DFT results

compound & space group & system & functional & remark & result \\
\hline
Ge$_3$N$_8$Si$_2$Zr & C2, No. 5 & -3% biaxial strain in the (001) plane & DFT-PBEsol & - & CBM effective mass 0.39 m0 \\
Cd$_5$Pd$_5$Sr$_2$ & P$\bar{6}$m2, No. 187 & +2.4% biaxial strain in the (0001) plane & DFT-PBE & doubtful & energy difference ΔE with respect to the unstrained lattice 7.437 meV per atom \\